First-principles data

CH₃C(CH)CH₂ on the (101̄5) surface of ruthenium | rev-vdW-DF2 (remark: this method missed its lab check) | ΔE_f [CH₄(g)/H₂(g) reference] 2.23 eV
chlorine substituting for oxygen in amorphous InGaZnO₄ with a low density of 5.24 g/cm³, O site, pre-defect bonds 2.02/2.04 Å to Zn and 2.22/2.23 Å to In, E_F = E_C, vs. ½Cl₂ and ½O₂ | r²SCAN (remark: a learned potential made the glass; not checked against measurements; one site in one model; in a larger cell the conduction band may take its electrons) | charged-state formation energy (q = -1) 2.40 eV
CH3CH2C(O)CCCHCHCH adsorbed on Mo(321) | r2SCAN+rVV10//rev-vdW-DF2 (remark: the same calculation in rev-vdW-DF2 missed its lab check) | formation energy referenced to gas-phase CH₄, H₂O and H₂ 5.53 eV
amorphous indium gallium oxide (In:Ga = 2:1 in atomic ratio) with interstitial oxygen, at a site where it rests at charge 0 as a peroxide ion, with O bonded to In at 2.12 Å, In at 2.19 Å, and O bonded to In at 2.22 Å, In at 2.25 Å, In at 2.35 Å, Fermi level at the conduction band minimum, against ½O2 | r²SCAN (remark: a learned potential made the glass; not checked against measurements, and a related check on crystals missed; one site in one model) | charged-state formation energy (q = 0) 0.71 eV | charged-state formation energy (q = -2) -0.56 eV
surface-bound Al(CH₃CH(CH₃)O)(CH₃) on Al₃Ti (110), Al-terminated | r2SCAN+rVV10//rev-vdW-DF2 (remark: the same calculation in rev-vdW-DF2 missed its lab check) | reaction energy to form it from solid aluminum and gaseous CH₄, H₂O and H₂ 0.37 eV
SiHCl2 adsorbed on Si-terminated CoSi2(111) precovered with 6.3 CH2CHCH2 per nm², 1.12 nm² cell | rev-vdW-DF2 (remark: this method missed its lab check on clean surfaces; the surface itself rearranges; an adsorbed state may be short-lived; the search may have missed a lower arrangement of the layer) | formation energy referenced to gas-phase HCl, SiH₄ and H₂ -0.45 eV
SiH₃SiH on Si-terminated hexagonal MoSi₂(101̄1) | optB88-vdW//rev-vdW-DF2 (remark: the same calculation in rev-vdW-DF2 missed its lab check; the surface itself rearranges; some starts fell apart, so it may be short-lived) | ΔE_f [SiH₄(g)/H₂(g) reference] -0.91 eV
H adatom on Ir(111) already carrying 6.8 I atoms/nm², periodic surface cell of 1.03 square nanometres | RPBE//rev-vdW-DF2 (remark: the same calculation in rev-vdW-DF2 missed its lab check on clean surfaces) | formation energy referenced to gas-phase H₂ 0.15 eV | change in adsorption energy relative to the clean surface (positive = weaker binding) 0.52 eV